{"compound": "aqueous reaction with reactants H2O and Si(OH)3(CH2CH2SiH3) and products SiH3(CH2CH3) and Si(OH)4", "system": "1 M in pure H2O, no dissociation, no explicit solvent waters", "method": "ωB97M-V/C-PCM//B3LYP-D4", "remark": "checked against only a few measurements", "Gibbs energy of reaction at 25 °C [kJ/mol]": -114.7}
{"compound": "3C-carborundum", "system": "nitrogen-vacancy pair (N_C–V_C), lowest-energy structure taken separately for each charge", "method": "DFT-HSE06", "remark": "not checked against measurements", "change in formation energy at a hydrostatic volume change of -1.5% (charge +1, Fermi level at the valence band top) [meV]": -120, "change in formation energy at a hydrostatic volume change of +1.5% (charge +1, Fermi level at the valence band top) [meV]": 106, "change in formation energy at -2% biaxial strain in the (001) plane in the most favourable orientation (charge +1, Fermi level at the valence band top) [meV]": -711, "change in formation energy at +2% biaxial strain in the (001) plane in the most favourable orientation (charge +1, Fermi level at the valence band top) [meV]": 78, "change in formation energy at -1% strain under uniaxial stress along [110] in the most favourable orientation (charge +1, Fermi level at the valence band top) [meV]": -136, "change in formation energy at +1% strain under uniaxial stress along [110] in the most favourable orientation (charge +1, Fermi level at the valence band top) [meV]": 2}
{"compound": "gaseous Cu(acac)(CNMe)", "system": "name: (acetylacetonato)(methyl isocyanide)copper", "method": "B2GP-PLYP-D3(BJ)//ωB97X-D3(BJ)", "remark": "not checked against measurements; the ion is at best metastable", "anion vertical detachment energy [eV]": 0.68}
{"compound": "cristobalite-like GeSe2", "space_group": "I-42d", "system": "Ta on Ge's site", "method": "DFT-HSE06", "remark": "spin-orbit coupling matters here, and is left out; less sure for a partly filled d or f shell; a charge may not be stable; the host's gap may be too narrow; this method missed its lab check", "transition level above valence band (0/-1) [eV]": 1.72, "transition level below conduction band (0/-1) [eV]": 0.76, "transition level above valence band (-1/-2) [eV]": 1.87, "transition level below conduction band (-1/-2) [eV]": 0.61}
{"compound": "amorphous InGaZnO4", "system": "Zn atom (neighbours O at 1.87, 1.89 and 1.90 Å; nearest metal In at 2.99 Å; 2.36 Å from the defect) at an O vacancy holding one H (charge 0; as H on metal; the missing O was bonded to 2 In and 1 Zn; nearest metals In at 1.9 Å, In at 2.2 Å, Zn at 2.4 Å, Ga at 3.4 Å and Ga at 3.6 Å)", "method": "DFT-r2SCAN", "remark": "not checked against measurements; a learned potential made the glass; it may ionize in a larger cell; the isotropic part lacks core polarization; this form is never the stable one in HSE06", "isotropic ⁶⁷Zn hyperfine coupling [MHz]": 55.6, "principal ⁶⁷Zn hyperfine value (smallest in size) [MHz]": 49.4, "principal ⁶⁷Zn hyperfine value (middle in size) [MHz]": 52.4, "principal ⁶⁷Zn hyperfine value (largest in size) [MHz]": 65.0}
{"compound": "Mo(110) at a terrace loading of 0.9 F/nm²", "system": "etch step *MoF4 + *F → MoF5(g) (the Mo is an adatom, and takes F from the terrace), 1.12 nm² surface cell", "method": "RPBE//r2SCAN+rVV10", "remark": "not checked against measurements", "activation barrier [eV]": 1.09, "reverse barrier (from the adsorbed products) [eV]": -0.01}
{"compound": "zinc-blende InAs", "space_group": "F-43m", "system": "Si on As's site, charge -1, no free-carrier scattering, 1e20 defects/cm³", "method": "r2SCAN + T-matrix and Boltzmann transport", "remark": "this method missed its lab check on dopants that give free carriers; the defect's scattering is probably a little low; the host's gap nearly or wholly closes in this functional", "lattice thermal conductivity at 300 K (free paths limited by boundaries to 20 nm) [W/(m K)]": 3.14, "lattice thermal conductivity at 300 K (free paths limited by boundaries to 100 nm) [W/(m K)]": 6.84, "lattice thermal conductivity at 300 K (free paths limited by boundaries to 1000 nm) [W/(m K)]": 13.9}
{"compound": "polar orthorhombic (Pca21) Hf0.5Zr0.5O2 with Ge on 6.25% of the cation sites", "system": "(111) film at -2% biaxial strain, one quasi-random Hf15Zr15Ge2O64 cell, uniform polarization reversal with the polar and spacer layers swapping roles", "method": "r2SCAN+rVV10", "volume per cation site (at the transition state) [Å³]": 33.18, "calculated band gap (at the transition state) [eV]": 4.62}